Calculated properties

NaBeSb (P63/mmc), (0001) in-plane biaxial strain of -1.6% by DFT (PBEsol) => ε⊥ (normal to the (0001) plane) 0.788 %
InTe (P-6m2), +0.75% biaxial strain in the (0001) plane by PBE+D3(BJ) => ε⊥ (normal to the (0001) plane) -0.576 %
GaAl3O6 (R-3), (0001) in-plane biaxial strain of +2% by DFT (PBEsol) => ε⊥ (normal to the (0001) plane) -0.984 %
WN (P63/mmc), (0001) in-plane biaxial strain of +1.5% by DFT (PBEsol) => ε⊥ (normal to the (0001) plane) -0.876 %